First-principles data

AlInO3 (R32) by DFT (PBEsol) -> average electron effective mass 0.26 mₑ
δ-gallium monoselenide, 2D sheet, 2-layer slab by r2SCAN+D3(BJ) -> average electron effective mass 0.16 mₑ
Ge3Sb2Se2STe3 (Cm, #8) by SCAN -> average electron effective mass 0.14 mₑ
GaAl3Te2Se2 (P3m1, #156) by PBE+D3(BJ) -> average electron effective mass 0.47 mₑ
AlIn2Ga9Se3S9 (P31m) by PBE+D3(BJ) -> average electron effective mass 0.18 mₑ
silicon(IV) selenide (Fdd2, #43) by LAK -> average electron effective mass 2.15 mₑ
BiSb5Se3Te6 (Cm, #8) by r2SCAN+rVV10 (remark: doubtful: the gap is so narrow that the bands may be inverted) -> average electron effective mass 0.09 mₑ
lithium tetraselenophosphate (I-42m, #121) by PBE+D3(BJ) -> average electron effective mass 0.95 mₑ
lead cadmium telluride (Pb5CdTe6) (C2/m, #12) by DFT (PBEsol) (remark: doubtful: the gap is so narrow that the bands may be inverted) -> average electron effective mass 0.17 mₑ
Pb7S6Se (C2/m, #12) by DFT (r2SCAN) (remark: doubtful) -> average electron effective mass 0.17 mₑ
Hg3Mg3Se5S (Cm, #8) by DFT (PBE) -> average electron effective mass 0.05 mₑ
BiSb3S3Te3 (Cm), sheet, 1 layer by PBE+D3(BJ) -> average electron effective mass 0.13 mₑ
Ge2SSe (P21/m, #11) by DFT (PBE) -> average electron effective mass 0.26 mₑ
Pt2SnTiS2Se6 (Cm, #8) by LAK (remark: doubtful) -> average electron effective mass 0.39 mₑ
LiBiO3 (R-3) by DFT-LDA -> average electron effective mass 0.30 mₑ
BiCu2SbS4 (Pmn21, #31) by DFT-LDA -> average electron effective mass 0.58 mₑ
tin platinum sulfide (SnPtS4) (C2/m, #12) by r2SCAN+D3(BJ) -> average electron effective mass 0.44 mₑ
SnGe2SiO8 (C2) by LAK -> average electron effective mass 0.51 mₑ
Hf3ZrS5Se3 (Pm), sheet, 1 layer by r2SCAN+D3(BJ) -> average electron effective mass 0.38 mₑ
NaLiSi4N6 (Cm) by rSCAN -> average electron effective mass 0.46 mₑ
Ge2TeSe (Pmc21, #26) by GLLB-SC (remark: doubtful) -> average electron effective mass 0.26 mₑ
NbTaLiNaO6 (R3, #146) by DFT (PBE) -> average electron effective mass 1.39 mₑ
2H-gallium monosulfide, 2D sheet, 2-layer slab by PBEsol+D3 -> average electron effective mass 0.49 mₑ
scandium aluminum gallium nitride (Sc4AlGaN6) (Cm, #8) by DFT (PBE) -> average electron effective mass 0.52 mₑ